Computed values

| Crystal | System | Method | Remark | Result |
|---|---|---|---|---|
| SiICH₃* dissociation to CH₃* + SiI* on Mo₃Si(110)-Si | - | r2SCAN+rVV10//rev-vdW-DF2 | the same calculation in rev-vdW-DF2 missed its lab check | reaction barrier measured from the adsorbed reactant 1.53 eV |
| a-In-Ga-O (cation ratio In:Ga = 1:1) | O atom (bonded to 1 In and 2 Ga at 1.81 to 2.12 Å) (the lower in coupling of 2 such), defect-free, quenched sample 4 | HSE06 on r2SCAN geometries | such values missed their lab check; a learned potential made the glass | ¹⁷O C_Q 4.30 MHz |
| α-cristobalite SiO2(101) with 4.9 F per nm² | ligand transfer F* + BBr3 → Br* + BFBr2, which hands Br to a top Si atom (originally bonded to 3 O and 1 F), 1.63 nm² cell | HSE06-D3(BJ)//r2SCAN+rVV10 | not checked against measurements | pre-reaction adsorption energy, negative for a bound state -0.44 eV; ΔE (separated reactants → separated products) -0.16 eV; energy of the adsorbed products relative to the separated reactants, before desorption -0.54 eV; ΔE_des of the gaseous product 0.38 eV |
| the gas-phase ion-pair formation e⁻ + TiOF2 → TiF2⁺ + O⁻ + e⁻ | - | ωB97M-V//ωB97X-D3(BJ) | not checked against measurements; unsure, as CCSD(T) disagrees | thermochemical onset at 0 K 12.88 eV |